{"compound": "orthorhombic CrVO4", "space_group": "Cmcm", "method": "Boltzmann equation in r²SCAN+U", "coherence fraction κC/κL at 300 K (r2SCAN+U, BTE) [%]": 0.83, "r2SCAN+U BTE mode-averaged phonon linewidth normalized by frequency at 300 K [%]": 0.65}
{"compound": "rhombohedral MoF3", "space_group": "R-3c", "method": "Boltzmann equation in r²SCAN+U", "coherence fraction κC/κL at 300 K (r2SCAN+U, BTE) [%]": 4.47, "average frequency-normalised phonon broadening at 300 K at the r2SCAN+U level [%]": 2.4}
{"compound": "orthorhombic MnFeO3", "space_group": "Ibca", "method": "Boltzmann equation in r²SCAN+U", "coherence fraction κC/κL at 300 K (r2SCAN+U, BTE) [%]": 9.74, "average frequency-normalised phonon broadening at 300 K at the r2SCAN+U level [%]": 2.2}
{"compound": "monoclinic BaSr2Y2Cu2PtO10", "space_group": "Cm", "method": "Boltzmann equation in r²SCAN+U", "coherence fraction κC/κL at 300 K (r2SCAN+U, BTE) [%]": 21.32, "r2SCAN+U BTE mode-averaged phonon linewidth normalized by frequency at 300 K [%]": 3.47}
{"compound": "tetragonal spinel CuCr2O4", "method": "Boltzmann equation in r²SCAN+U", "coherence fraction κC/κL at 300 K (r2SCAN+U, BTE) [%]": 8.00, "average frequency-normalised phonon broadening at 300 K at the r2SCAN+U level [%]": 2.6}
{"compound": "cubic NiO", "space_group": "Fm-3m", "method": "Boltzmann equation in r²SCAN+U", "coherence fraction κC/κL at 300 K (r2SCAN+U, BTE) [%]": 0.00, "r2SCAN+U BTE mode-averaged phonon linewidth normalized by frequency at 300 K [%]": 1.30}
{"compound": "monoclinic AgCuF4", "space_group": "P21/c", "method": "Boltzmann equation in r²SCAN+U", "coherence fraction κC/κL at 300 K (r2SCAN+U, BTE) [%]": 18.58, "r2SCAN+U BTE mode-averaged phonon linewidth normalized by frequency at 300 K [%]": 4.79}
{"compound": "2H-AgFeO2", "space_group": "P63/mmc", "method": "Boltzmann equation in r²SCAN+U", "coherence fraction κC/κL at 300 K (r2SCAN+U, BTE) [%]": 0.88, "average frequency-normalised phonon broadening at 300 K at the r2SCAN+U level [%]": 1.7}
{"compound": "triclinic CuZn2V2O8", "space_group": "P-1", "method": "Boltzmann equation in r²SCAN+U", "coherence fraction κC/κL at 300 K (r2SCAN+U, BTE) [%]": 5.81, "average frequency-normalised phonon broadening at 300 K at the r2SCAN+U level [%]": 2.4}
{"compound": "perovskite YCrO3", "method": "Boltzmann equation in r²SCAN+U", "coherence fraction κC/κL at 300 K (r2SCAN+U, BTE) [%]": 4.00, "average frequency-normalised phonon broadening at 300 K at the r2SCAN+U level [%]": 1.4}
{"compound": "Ca3MnO4", "space_group": "C2/m", "method": "Boltzmann equation in r²SCAN+U", "coherence fraction κC/κL at 300 K (r2SCAN+U, BTE) [%]": 9.46, "r2SCAN+U BTE mode-averaged phonon linewidth normalized by frequency at 300 K [%]": 4.27}
{"compound": "triclinic FeVMoO7", "space_group": "P-1", "method": "Boltzmann equation in r²SCAN+U", "coherence fraction κC/κL at 300 K (r2SCAN+U, BTE) [%]": 35.44, "r2SCAN+U BTE mode-averaged phonon linewidth normalized by frequency at 300 K [%]": 5.48}
{"compound": "orthorhombic Cr2SnTeO8", "space_group": "Cmmm", "method": "Boltzmann equation in r²SCAN+U", "coherence fraction κC/κL at 300 K (r2SCAN+U, BTE) [%]": 1.00, "r2SCAN+U BTE mode-averaged phonon linewidth normalized by frequency at 300 K [%]": 0.60}
{"compound": "tetragonal CeCdV2O8", "space_group": "I-4m2", "method": "Boltzmann equation in r²SCAN+U", "coherence fraction κC/κL at 300 K (r2SCAN+U, BTE) [%]": 15.36, "lattice thermal conductivity anisotropy κ_max/κ_min at 300 K (r2SCAN+U, BTE)": 1.04, "r2SCAN+U BTE phonon thermal conductivity κph in the direction of poorest heat conduction at 300 K [W m⁻¹ K⁻¹]": 2.76, "r2SCAN+U BTE mode-averaged phonon linewidth normalized by frequency at 300 K [%]": 3.92, "average lattice thermal conductivity at 300 K (r2SCAN+U) [W m⁻¹ K⁻¹]": 2.80}
{"compound": "Na2Cu5Si4O14", "space_group": "P-1", "method": "Boltzmann equation in r²SCAN+U", "coherence fraction κC/κL at 300 K (r2SCAN+U, BTE) [%]": 10.00, "r2SCAN+U BTE mode-averaged phonon linewidth normalized by frequency at 300 K [%]": 2.00}
{"compound": "CaCrP2O7", "space_group": "P-1", "method": "Boltzmann equation in r²SCAN+U", "coherence fraction κC/κL at 300 K (r2SCAN+U, BTE) [%]": 22.72, "r2SCAN+U BTE mode-averaged phonon linewidth normalized by frequency at 300 K [%]": 3.38}